monoclinic VCuSi2 in C2, no. 5 was studied in DFT (r2SCAN), where its net magnetic moment μ equals 0.0 Bohr magnetons per atom.
orthorhombic LaY2GaO6 in Ibca, no. 73 was studied in DFT (r2SCAN), where its net magnetic moment μ equals 0.0 Bohr magnetons per atom.
Within DFT (r2SCAN), monoclinic Ti8Si in Cm, no. 8 (remark: the magnetic order is undecided) is found to have a net magnetic moment μ of 0.0 Bohr magnetons per atom.
orthorhombic TiGe3N5 in Pnma, no. 62 was studied in DFT (r2SCAN), where its net magnetic moment μ equals 0.0 Bohr magnetons per atom.
Within DFT (r2SCAN), monoclinic Nb3V2Ge in C2/m, no. 12 (remark: the magnetic order is undecided) is found to have a net magnetic moment μ of 0.0 Bohr magnetons per atom.
Within DFT (r2SCAN), orthorhombic InTa3N6 in Pbcm, no. 57 is found to have a net magnetic moment μ of 0.0 Bohr magnetons per atom.
Within r²SCAN+rVV10, hexagonal Ir3In3B in P-62m, no. 189 is found to have a net magnetic moment μ of 0.0 Bohr magnetons per atom.
tetragonal BaIn2ZrN4 in I-42m, no. 121 was studied in DFT (r2SCAN), where its net magnetic moment μ equals 0.0 Bohr magnetons per atom.
Within DFT (r2SCAN), triclinic BaCu3NbO5 in P-1, no. 2 is found to have a net magnetic moment μ of 0.0 Bohr magnetons per atom.
orthorhombic ZnSnSiO5 in Cmme, no. 67 was studied in r²SCAN+rVV10, where its net magnetic moment μ equals 0.0 Bohr magnetons per atom.
monoclinic Ta7BiP in Cm, no. 8 was studied in r²SCAN+rVV10, where its net magnetic moment μ equals 0.0 Bohr magnetons per atom.
triclinic CaCeEuYBi2Au2O12 in P1, no. 1 was studied in DFT (PBEsol) (remark: the magnetic order is undecided), where its net magnetic moment μ equals 0.3 Bohr magnetons per atom.